Q: What does rVV10 give for LuHAt2 (space group P63/mmc)?
A: The lowest optical-branch frequency at the BZ center (negative for an imaginary mode) is 11.92 cm⁻¹.

Q: What does AM05 give for NbNi2Al (space group P4/mmm)?
A: The lowest optical-branch frequency at the BZ center (negative for an imaginary mode) is 166.3 cm⁻¹.

Task: estimate the HSE06+D3(BJ) result for Sb2Se2Te (space group R3m) (-2.4% uniaxial deformation along [1-100]).
Answer: calculated direct gap Eg,dir 0.492 eV, energy difference ΔE with respect to the unstrained lattice 3.616 meV per atom and applied uniaxial stress (σ > 0 for tension) -1.816 GPa

Task: estimate the DFT (r2SCAN) result for Mg3N2 (space group P63/mmc) (+1% biaxial strain in the (0001) plane).
Answer: cell length a 3.489 Å, cell length c 12.01 Å, theoretical density 2.648 g cm⁻³, mean NN distance 2.072 Å, minimum first-shell distance around N 2.014 Å and first-shell N bond distance (max.) 2.227 Å
Measurements on unstrained Mg3N2 (cubic, Ia-3) find a density of 2.71 g/cm³ (298 K).